Crystal; Theory; Result
Σ13 (510)[001] symmetric tilt grain boundary in bcc Mo; r2SCAN; d_min(Mo-Mo) 2.54 Å
(11-23) TB in MoP (WC structure); r2SCAN; "d_min(Mo-Mo) 2.86 Å; minimum Mo-P distance 2.34 Å; d_min(P-P) 2.45 Å"